Task: estimate the rVV10 result for the point defect V_Cl⁰ in β-magnesium chloride (P-3m1) (biaxially strained by +1% in the (0001) plane, cell of 27 atoms).
Answer: net spin moment of the cell 1 μB and largest spin moment on one atom 0.034 μB

Task: estimate the PBEsol+D3 result for the point defect Sb_Se (site 1 of 3) in Al2Se3 (aluminum selenide) (Cc) (5.56% Sb-doped).
Answer: calculated widest gap near the Fermi level 0.489 eV and calculated gap between filled and empty levels 0.000 eV
As measured, undoped Al2Se3 (α, monoclinic, Cc) has a band gap of 3.1 eV.

Q: What does GGA-PBE give for an atomically thin sheet of 1T-hafnium diselenide (1-layer-thick film)?
A: The ionization potential is 5.65 eV.

Task: estimate the WC result for a (100)-oriented surface of FeCo2Ni (I-4m2) (3.5 Å thick).
Answer: work function 4.34 eV

Task: estimate the PW91 result for a (111)-oriented surface of Co (cobalt) (Fm-3m) (16.2 Å thick) (remark: doubtful: it includes the strain energy of another functional's geometry).
Answer: surface energy 2.07 J/m2
Measurements on Co (Fm-3m) find a mean surface energy of 1.95 J/m² (solid-vapour, near melting point).

Q: What does r²SCAN give for the point defect Se_Te⁰ in a sheet of WSeTe (36-atom supercell)?
A: The calculated widest gap near the Fermi level is 1.542 eV and the calculated gap between filled and empty levels is 1.542 eV.

Q: What does LDA give for NaInS2 (R-3m) (remark: doubtful)?
A: The electron effective mass is 0.39 m_e.

Q: What does GGA-PBEsol give for ordered Hg0.125Zn0.875Te (Pm)?
A: The formation energy is -0.36 eV/atom.

Q: What does revPBE give for AlFeCoNi (I4/mmm)?
A: The magnetic moment is 1.09 μB/atom.

Task: estimate the LDA result for a (010)-oriented surface of Ni3AgZn4 (Cmmm) (12.0 Å thick).
Answer: density of states within about 0.2 eV of the Fermi level 0.423 states/eV per atom

Task: estimate the GGA-PBEsol result for the point defect B_C (next to 4 Hf and 2 Ta) in HfTa2C3 (I4/mmm) (1/15 substitution).
Answer: substitution energy 0.73 eV

Q: What does GGA-PBEsol give for the point defect O_Cl (site 3 of 3) in Cs5RbCl6 (P-3m1) (1/18 substitution)?
A: The lattice constant a is 4.813 Å, the lattice constant c is 23.48 Å, the mean distance from the doped site to its 6 nearest neighbours is 3.201 Å and the change in volume per atom is -1.836 %.

Q: What does GGA-PBE give for the (110) surface of B2 HfCo (Pm-3m) (4.5 Å film)?
A: The mean distance to the nearest neighbour is 2.495 Å, the distance between the film's outermost nuclei is 2.236 Å and the shortest distance between two atoms is 2.495 Å.

Task: estimate the HSE result for the point defect V_C⁰ (site 7 of 8) in HfSi7C8 (Pm) (32-atom supercell) (remark: doubtful).
Answer: net spin moment of the cell 0.500 μB and largest spin moment on one atom 0.109 μB

Q: What does r²SCAN+SOC give for Ni2In3 (P-3m1)?
A: The density of states within about 0.2 eV of the Fermi level is 0.325 states/eV per atom.

Q: What does GGA-PBEsol give for a (0001)-oriented surface of Nb2WMo2 (R-3m) (4.6 Å thick)?
A: The density of states within about 0.2 eV of the Fermi level is 1.195 states/eV per atom.

Task: estimate the GGA-PBEsol result for a (0001) slab of Sb (antimony) (about 7 Å thick, with tin in place of the outermost antimony).
Answer: work function 4.36 eV

Q: What does GGA-PBEsol give for a (110)-oriented surface of CoNiSi4 (I41/amd) (3.8 Å thick)?
A: The work function is 4.73 eV.

Task: estimate the LDA result for the (001) surface of OsO2 (P42/mnm) (11.2 Å film).
Answer: calculated band gap 0.00 eV

Task: estimate the GGA-PBEsol result for a (110)-oriented surface of CuNi (P4/mmm) (7.0 Å thick).
Answer: surface energy 2.27 J/m2

Task: estimate the LDA result for a sheet of SnBiSbTe4 (R3m) (1 layer).
Answer: ionization potential 5.12 eV

Task: estimate the GGA-PBEsol result for BaAsBr (Cc).
Answer: formation energy -1.05 eV/atom

Q: What does GGA-PBE give for ordered InAs0.5P0.5 (P3m1)?
A: The volume is 28.0 Å³/atom.

Q: What does GGA-PBE give for pyrochlore lanthanum hafnate (Fd-3m) (remark: doubtful: it includes the strain energy of another functional's geometry)?
A: The formation energy is -3.60 eV/atom.

Task: estimate the HSE06@PBE result for a (001)-oriented surface of CdAs (Pbca) (4.1 Å thick).
Answer: calculated band gap 1.57 eV

Q: What does GGA-PBEsol give for the (11-20) surface of WC-type TaC (P-6m2) (6.0 Å film)?
A: The work function is 4.01 eV.
Measurements on TaC (Fm-3m) find a work function of 3.7 eV (in vacuum, approximate).

Task: estimate the PET-OMAD-S (machine-learned potential) result for the (110) surface of Si3Ge2C3 (Fmm2) (9.5 Å film).
Answer: surface energy 1.69 J/m2

Task: estimate the LDA result for the (110) surface of Al2Cu (Immm) (9.0 Å film).
Answer: density of states within about 0.2 eV of the Fermi level 0.322 states/eV per atom

Q: What does GGA-PBEsol give for orthorhombic nickel germanide (remark: doubtful: it includes the strain energy of another functional's geometry)?
A: The formation energy is -0.30 eV/atom.

Q: What does rSCAN give for GeSb2Se2Te2 (R3m) (remark: doubtful)?
A: The electron effective mass is 0.18 m_e.

Q: What does GGA-PBEsol give for a (10-10)-oriented surface of SiC (silicon carbide) (P63/mmc) (12.4 Å thick)?
A: The work function is 5.99 eV.
As measured, SiC (4H, P63mc) has a work function of 4.5 eV.

Task: estimate the GGA-PBEsol result for a (100)-oriented surface of ordered Ga0.8Al0.2Sb (Imm2) (4.3 Å thick).
Answer: ionization potential 4.89 eV